First-principles data

Q: What does r²SCAN give for VW2O6 (P42/mnm, no. 136)?
A: The ΔHf is -2.31 eV per atom.

Task: estimate the r2SCAN+rVV10 result for BaLa5Sb2Te4 (P4/mmm, no. 123).
Answer: ΔHf -1.78 eV per atom

Task: estimate the r²SCAN result for Na13Nb4O17 (P-1, no. 2).
Answer: ΔHf -2.35 eV per atom

Task: estimate the r²SCAN result for Ni3Ge2Si (Pmmn, no. 59).
Answer: ΔHf -0.22 eV per atom

Q: What does r²SCAN give for Ag15Al7Cm[BO3(OH)](BO4)7 (P1)?
A: The ΔHf is -1.88 eV per atom.

Q: What does r2SCAN+U+rVV10 give for Sr3CuO2(O2)2 (P21/c, no. 14)?
A: The ΔHf is -2.11 eV per atom.

Task: estimate the r2SCAN+rVV10 result for Ca3C16I2 (R-3m, no. 166).
Answer: ΔHf -0.31 eV per atom

Q: What does HSE06+D3 give for Cs2CaGeTe2Se2 (Fmm2, no. 42)?
A: The ΔHf is -1.15 eV per atom.